DFT-HSE06 gives Zn substituting for Fe (site 2 of 2) in MnFe6Ge [P-6m2] (1 in 18) (remark: doubtful) a substitution energy of -0.22 eV.

revTPSS gives YLuTa2O8 [I-4] a computed band gap of 4.48 eV.

MN15-L gives S_{O} (site 1 of 2) in Ba2CaRuO6 [I4/m] (doped with 16.7% sulfur) (remark: not the ground state) a density of states within about 0.4 eV of the Fermi level of 0.443 states/eV per atom, a spin polarisation near the Fermi level of 64.64 %, a net spin moment of the cell of 2 μB and a largest spin moment on one atom of 1.530 μB.

DFT (LDA) predicts that Rb3RhClF5 [Cm] (remark: doubtful: it includes the strain energy of another functional's geometry) has a formation energy of -2.31 eV/atom.

DFT-r2SCAN predicts that neutral Au_{Sn} (site 3 of 3) in Ni2Au3CuSn6 [P-3m1] (simulation box of 36 atoms) has a mean outward shift of the defect site's first shell of neighbours of 0.012 Å and a largest shift of a host atom of 0.076 Å.

OFR2 predicts that Ag substituting for Pt (next to 8 Al, 1 Cu, 4 Ni and 1 Pt) in Pt2Ni3CuAl6 [Cm] (1 in 6) (remark: doubtful: it includes the strain energy of another functional's geometry) has a substitution energy of 2.16 eV.

DFT-r2SCAN predicts that the (11-20) surface of MgZn3S3Se [P3m1] (7.8 Å film) has a surface energy of 0.49 J/m2.

HSEsol predicts that the (010) surface plane of Ca2AgCu2 [C2/c] (11.1 Å thick) has a computed band gap of 0.00 eV.

HSEsol predicts that the (100) surface of IrSiTe [P21/c] (5.8 Å film) has a computed band gap of 0.56 eV.

HSE12s predicts that the (11-20) surface plane of KAsSeO6 [P312] (7.3 Å thick) has an electron affinity of 4.19 eV.

SevenNet-0 (machine-learned potential) predicts that ZnOsF6 [P3] has a formation energy of -1.81 eV/atom.

DFT-r2SCAN gives Nb substituting for Zr (8-fold site) in Zr5Si3N [P63/mcm] (1 in 20) a substitution energy of -0.06 eV.

DFT-PBEsol predicts that the (11-20) surface of Sc2SbS [R3m] (3.7 Å film) has a density of states within about 0.2 eV of the Fermi level of 0.644 states/eV per atom.

SevenNet-l3i5 (machine-learned potential) gives Sr2Si2S5O [I4/mmm] (remark: doubtful: the cell and its end members may not have kept one structure) an energy of mixing from SrSiO3 and SrSiS3 in the Pm-3m structure of 33.54 meV/atom.

DFT-PBEsol gives La_{Y} (8-fold site) in Y3TaO7 [Cmcm] (substituted fraction x = 1/12) a substitution energy of -0.13 eV.

DD-r2SCANH predicts that orthorhombic CaZrO3 [Pnma] has a computed band gap of 6.44 eV.